| formula | space group | theory | result |
|---|---|---|---|
| Ca3La3(BO3)5 | P63mc | r2SCAN meta-GGA | elastic stiffness constant C11 221 GPa; elastic stiffness constant C12 88.3 GPa; elastic stiffness constant C13 70.8 GPa; elastic stiffness constant C33 192 GPa; elastic stiffness constant C44 52.7 GPa |
| YPdGe3 | P2/m | r2SCAN meta-GGA | electronic density of states at the Fermi level N(EF) 0.26 per eV per atom |